Calculated properties

compound  system  theory  remark  lowest-formation-energy charge state across the whole amorphous InGaZnO4 band gap [e]
V_O + Cl near the interface of a-SiO2 on a-InGaZnO4 (model 2)  0.5 Å into the amorphous InGaZnO4 from interface 1  r2SCAN  one site in one model; shallow levels aren't counted; includes a wider rearrangement of the stack  1
O-vacancy defect near the interface of an amorphous Al2O3 film on amorphous InGaZnO4  3.1 Å into the amorphous Al2O3 from interface 2, at a site bonded to 3 Al  TASK  one site in one model; shallow levels aren't counted; a lower structure may be missing  2